Q: What does AM05 give for manganese gold gallium carbide (Mn$_6$AuGaC$_2$) (space group P4/mmm, No. 123)?
A: The density of states at the Fermi level is 0.620 states/eV per atom, the spin polarisation near the Fermi level is -56.28 % and the largest spin moment on one atom is 2.941 μB.

Task: estimate the PBE+D3(BJ) result for Be2BiBr (space group P3m1) (remark: without LO-TO splitting).
Answer: highest zone-center phonon frequency 484 cm⁻¹